DFT results

dehydroxylated pyrophyllite (Al2Si4O11); r2SCAN+rVV10; formation energy: -3.1 eV/atom
CaYSe2 (space group P4/mmm, No. 123); rSCAN (remark: doubtful: it includes the strain energy of another functional's geometry); formation energy: -2.1 eV/atom
Mg2Sb2O7 (space group C2/m, No. 12); r2SCAN-L; formation energy: -1.9 eV/atom
KAgZrF6 (space group P312); HSE; formation energy: -3.1 eV/atom
ReWSe3Te (space group P3m1, No. 156); BEEF-vdW; formation energy: -0.2 eV/atom
Fe8Co2AlSn (space group I4/mmm); GGA-PBEsol; formation energy: 0.0 eV/atom
BaCa3Ir2Ag2N2 (space group Fmmm, No. 69); r2SCAN-L; formation energy: -0.6 eV/atom
Mg3ZrTi2Pd6 (space group Immm); PET-MAD-S 1.6 (machine-learned potential); formation energy: -0.6 eV/atom
BSF (space group P3m1, No. 156); r2SCAN+D3(BJ); formation energy: -1.6 eV/atom
ScInN2 (space group Cmmm, No. 65); r²SCAN; formation energy: -1.0 eV/atom
TaRhGe (space group F-43m, No. 216); PET-OMat-S (machine-learned potential); formation energy: -0.5 eV/atom
In5As4P (space group Imm2); r2SCAN+D3(BJ); formation energy: -0.4 eV/atom
Ti2TaSn (space group P4/mmm, No. 123); r2SCAN+rVV10; formation energy: -0.3 eV/atom
Cs2SrCaBr6 (space group Fm-3m, No. 225); HSE; formation energy: -2.2 eV/atom
TaTi2Mo5 (space group I4/mmm, No. 139); HSE; formation energy: -0.1 eV/atom
CsZnCuSe2 (space group Cmme); PET-OMat-S (machine-learned potential); formation energy: -0.7 eV/atom